{"compound": "C10H14N4NiO10", "space_group": "P-1", "system": "pressurized to 6 GPa", "method": "rVV10", "CBM effective mass [m_0]": 3.65}
{"compound": "Ag4Cl2IBr", "space_group": "Ama2", "method": "GFN1-xTB (tight binding)", "CBM effective mass [m_0]": 0.74}
{"compound": "InB2N3", "space_group": "P63/m", "system": "at 3 GPa", "method": "DFT-LDA", "CBM effective mass [m_0]": 0.25}
{"compound": "SnCl3Br", "space_group": "Pmn21", "method": "TASK", "CBM effective mass [m_0]": 2.09}
{"compound": "Cu2SrO2", "space_group": "I41/amd", "method": "r2SCAN meta-GGA", "CBM effective mass [m_0]": 0.53}
{"compound": "SnAg2MgS4", "space_group": "P-42m", "method": "HSE06 hybrid DFT", "CBM effective mass [m_0]": 0.22}
{"compound": "ZnHg2Cd3Te6", "space_group": "Cm", "method": "r2SCAN meta-GGA", "CBM effective mass [m_0]": 0.05}
{"compound": "calcium carbide", "space_group": "I4/mmm", "system": "biaxially strained by -1.2% in the (110) plane", "method": "GGA-PBEsol", "remark": "doubtful", "CBM effective mass [m_0]": 0.42}
{"compound": "La2WO6", "space_group": "Pmn21", "system": "-0.75% biaxial strain in the (001) plane", "method": "HSE06 hybrid DFT", "CBM effective mass [m_0]": 1.39}
{"compound": "AlGa2As3", "space_group": "Cmc21", "system": "Cmc21 atomic arrangement with 33% mixed pairs", "method": "GGA-PBEsol", "CBM effective mass [m_0]": 0.06}
{"compound": "AuRbF6", "space_group": "R-3", "method": "GGA-PBEsol", "remark": "doubtful", "CBM effective mass [m_0]": 4.60}
{"compound": "Hg3BeS4", "space_group": "P-43m", "system": "pressurized to 1 GPa", "method": "rSCAN", "CBM effective mass [m_0]": 0.12}